Simulation summary

- CaLaRhGe2 (space group C2/m): r2SCAN ω_p 2.25 eV, square root of the mean-square Fermi velocity 2.86 ×10⁵ m/s, electrical resistivity times electron MFP 31.3 ×10⁻¹⁶ Ω m², minimum unscreened plasma frequency 1.13 eV, ω_p,max 3.23 eV, ρ × λ (best axis) 16.8 ×10⁻¹⁶ Ω m²
- CrMnFeGe (space group F-43m): r2SCAN C11 169 GPa, C12 120 GPa, C44 120 GPa